DFT results

Task: estimate the r²SCAN+SOC result for Pb substituting for Ge (4-fold site) in Ca2PtGe2 (C2/m) (1 in 12) (remark: doubtful: it includes the strain energy of another functional's geometry).
Answer: substitution energy 0.59 eV

Task: estimate the PET-OMat-S (machine-learned potential) result for an aluminum atom occupying a germanium lattice site in ZrSr2GeO6 (Fm-3m) (1 in 4).
Answer: substitution energy -2.11 eV

Q: What does r²SCAN give for a tin atom occupying an indium lattice site (site 1 of 4) in Al2GaIn4N7 (Cm) (1 in 8)?
A: The substitution energy is 1.00 eV.

Q: What does GGA-PBEsol give for a gold atom occupying a zinc lattice site (site 2 of 3) in Zn5Ba (Cmcm) (1 in 20)?
A: The substitution energy is -0.51 eV.

Q: What does LDA give for a gallium atom occupying a tin lattice site in SnZrS2Se2 (P-1) (1 in 4) (remark: doubtful: it includes the strain energy of another functional's geometry)?
A: The substitution energy is 0.39 eV.

Task: estimate the HSE result for a selenium atom occupying a tin lattice site (6-fold site) in Sn3O4 (P21/c) (1 in 12) (remark: doubtful: it includes the strain energy of another functional's geometry).
Answer: substitution energy 5.24 eV

Q: What does HSE06+D3(BJ) give for Br substituting for Te in 1T-SiTe2 (P-3m1) (1 in 18) (remark: doubtful: it includes the strain energy of another functional's geometry)?
A: The substitution energy is -1.12 eV.

Task: estimate the MS-PBEl result for a carbon atom occupying a nitrogen lattice site in Zr4PN2 (Cmcm) (1 in 8) (remark: doubtful: it includes the strain energy of another functional's geometry).
Answer: substitution energy 1.23 eV

Q: What does r²SCAN give for Pb substituting for Al in Nb2CuAl3 (R-3m) (1 in 12) (remark: doubtful)?
A: The substitution energy is 2.73 eV.

Q: What does MS2 give for a lead atom occupying a gallium lattice site (6-fold site) in Ga3K (F222) (1 in 18) (remark: doubtful: it includes the strain energy of another functional's geometry)?
A: The substitution energy is 0.90 eV.

Q: What does GGA-PBEsol give for a sulfur atom occupying an arsenic lattice site in Ga6P4AsSb (Pm) (1 in 4) (remark: doubtful)?
A: The substitution energy is 0.06 eV.

Q: What does GGA-PBEsol give for a selenium atom occupying a nitrogen lattice site (site 3 of 3) in Y2C3N6 (C2/m) (1 in 18)?
A: The substitution energy is 3.87 eV.

Task: estimate the SevenNet-0 (machine-learned potential) result for Cd substituting for Tl (site 1 of 2) in RbLaTl2I6 (R3) (1 in 6) (remark: doubtful: it relaxed to a cell whose proportions differ from the given one's by over 8%).
Answer: substitution energy 1.04 eV

Q: What does PET-MAD-S 1.6 (machine-learned potential) give for a titanium atom occupying a hafnium lattice site in WNbHfC3 (P3m1) (1 in 4) (remark: doubtful: the cells may differ in a second way, such as a distortion that only some of them made, so their differences needn't come from the stated change)?
A: The substitution energy is 0.09 eV.

Q: What does r²SCAN give for a nitrogen atom occupying a tellurium lattice site in rock-salt GaTe (1 in 16)?
A: The substitution energy is 1.62 eV.

Task: estimate the LDA result for a tantalum atom occupying an iron lattice site in α-FeSi2 (1 in 8) (remark: doubtful: it includes the strain energy of another functional's geometry).
Answer: substitution energy 2.94 eV

Task: estimate the r²SCAN+D3(BJ) result for a tin atom occupying an aluminum lattice site (next to 1 As and 3 P) in ordered In0.4Al0.6P0.4As0.6 (Cm) (1 in 15).
Answer: substitution energy 2.11 eV

Task: estimate the HSE result for a phosphorus atom occupying a nitrogen lattice site (site 1 of 4) in Sc5Y3N8 (C2/m) (1 in 16) (remark: doubtful: it includes the strain energy of another functional's geometry).
Answer: substitution energy 2.80 eV

Q: What does optB88-vdW give for an antimony atom occupying a rhodium lattice site in RhNb (P4/mmm) (1 in 16) (remark: doubtful: it includes the strain energy of another functional's geometry)?
A: The substitution energy is 0.76 eV.

Task: estimate the HSE06+D3(BJ) result for a selenium atom occupying a sulfur lattice site (2-fold site) in SbAsS3 (Pnma) (1 in 24).
Answer: substitution energy 0.19 eV

Q: What does PET-MAD-S 1.6 (machine-learned potential) give for a bismuth atom occupying a tellurium lattice site (site 2 of 2) in ordered CdSe0.2Te0.8 (I-4m2) (1 in 12)?
A: The substitution energy is 1.79 eV.

Task: estimate the HSE result for an aluminum atom occupying an iron lattice site (site 1 of 2) in Fe4Cs7F15 (P21/c) (1 in 8) (remark: doubtful: it includes the strain energy of another functional's geometry).
Answer: substitution energy -1.10 eV

Q: What does LDA give for Zn substituting for Pd in Ti6PdAu (Pm-3) (1 in 4) (remark: doubtful: it includes the strain energy of another functional's geometry)?
A: The substitution energy is 0.84 eV.

Task: estimate the r²SCAN result for an iodine atom occupying a bromine lattice site in AuSe6Br2 (P-1) (1 in 6) (remark: doubtful: it includes the strain energy of another functional's geometry).
Answer: substitution energy 0.21 eV